DFT results

formula; space group; method; lowest optical-branch frequency at the BZ center (negative for an imaginary mode) [cm-1]
VNi; P4/mmm, tetragonal; HSE06 hybrid DFT; 196.6
Zr3VC2P2; P-3m1, trigonal; PET-MAD-S 1.6 (machine-learned potential); 66.50
ordered PbZnSe0.5Te1.5; Pmm2, orthorhombic; PET-MAD-S 1.6 (machine-learned potential); -103.3
MnLi2SiTe4; I-42m; PET-OMat-S (machine-learned potential); 52.53
HfZr4Zn; P4/mmm; DFT (PBEsol); 51.19
Ni2AuAgSn4; P2/m; DFT (PBEsol); 55.13
V2Pd3; I4/mmm, tetragonal; MEAM (force field); 101.0
CrNi3; Pmmm, orthorhombic; MACE-MPA-0 (machine-learned potential); 129.3